Computed values

Within r2SCAN, Ba2Zn2SbAsF2 (P4mm) is found to have a hole eff. mass (ab plane) of 0.30 m_e.
Within r2SCAN+U, UOCl2 (Pbam) is found to have a hole effective mass along the c axis of 22 m_e.
Within r2SCAN, the francium zinc fluoride Fr2Zn3F8 (No. 12) is found to have a hole effective mass along the c axis of 3.8 m_e and an effective mass of holes in the b direction of 11 m_e.
LaSF (No. 194) was studied in r2SCAN, where its hole eff. mass (ab plane) equals 1.1 m_e and its hole effective mass along the c axis equals 0.34 m_e.
Within r2SCAN+U, the sodium silver nickel oxide Na2AgNiO4 (No. 10) is found to have a hole effective mass along the c axis of 0.86 m_e, an effective mass of holes in the b direction of 2.2 m_e and a mh* normal to the bc plane of 13 m_e.
Within r2SCAN, the rubidium nickel platinum sulfide Rb2Ni2PtS4 (No. 69) is found to have a hole effective mass along the a axis of 4.9 m_e, an effective mass of holes in the b direction of 6.2 m_e and a hole effective mass along the c axis of 25 m_e.
C13H9N3O2 (No. 4) was studied in r2SCAN+rVV10, where its m* of holes at 4° from the normal to (001) equals 1.5 m_e, its effective mass of holes in the b direction equals 1.9 m_e and its effective mass of holes at 4° to the a-axis equals 4.0 m_e.
Within r2SCAN, the lithium calcium protactinium sulfide Li3Ca2PaS6 (No. 12) is found to have a m* of holes at 18° from the normal to (001) of 1.7 m_e, an effective mass of holes in the b direction of 1.9 m_e and an effective mass of holes at 18° to the a-axis of 2.1 m_e.
pyroxene CaNiGe2O6 was studied in r2SCAN+U, where its hole effective mass along the c axis equals 2.7 m_e and its effective mass of holes in the b direction equals 21 m_e.
Within r2SCAN+rVV10, C12H11BrN2O2 (No. 2) is found to have a mh* (5° from c) of 2.0 m_e, a mh* (9° from b) of 15 m_e and a hole eff. mass (8° from bc-plane normal) of 22 m_e.
Na6Po2O (P-3m1) was studied in r2SCAN, where its hole eff. mass (ab plane) equals 1.1 m_e and its hole effective mass along the c axis equals 1.2 m_e.
the potassium bismuth uranium oxide K2BiUO6 (No. 83) was studied in r2SCAN, where its hole eff. mass (ab plane) equals 1.9 m_e and its hole effective mass along the c axis equals 18 m_e.